Computed values

When aluminum indium tungsten oxide (AlInWO₆) (space group P312) (+2% (101̄0) biaxial strain, out-of-plane dimension fixed) is calculated with HSE06, the calculated Eg^dir is 3.756 eV. We ran HSE06+D3(BJ) on gallium aluminum sulfide (Ga₇AlS₈) (space group P3m1) (ε = +1% along [112̄0], all other strain components zero) and found that its calculated Eg^dir is 2.665 eV, its energy relative to the unstrained structure is 0.808 meV per atom and its stress along the uniaxial loading direction (positive for tension) is 1.228 GPa.